DFT results

Within r²SCAN+rVV10, orthorhombic CsLiLa2Te4 (space group Cmcm) is found to have an energy above the hull (EAH) of 1 meV atom⁻¹, a crystal binding energy relative to isolated atoms of 4.30 eV/atom, a calculated density of 5.15 g/cm3 and a formation energy with SOC of -1.683 eV/atom. Within r²SCAN+U, rhombohedral SrNi(SO4)2 (space group R-3) is found to have a per-atom electron population of the occupied Ni(3d) states of 8.2, a Ni 3d-band center vs. VBM (occupied states) of -2.22 eV, a per-atom electron population of the occupied S(3p) states of 1.2, a S 3p-band center vs. VBM (occupied states) of -6.32 eV, a per-atom electron population of the occupied O(2p) states of 4.9 and an O 2p-band center vs. VBM (occupied states) of -3.08 eV. Sr2MnRh3Ge4 (space group P-4m2) was studied in r²SCAN, where its C11 equals 132 GPa, its C12 equals 65.4 GPa, its C13 equals 86.8 GPa, its C33 equals 127 GPa, its C44 equals 48.7 GPa and its C66 equals 17.5 GPa. monoclinic AgScTe3 (space group P2_1/m) was studied in r²SCAN+rVV10, where its formation energy equals -0.64 eV/atom.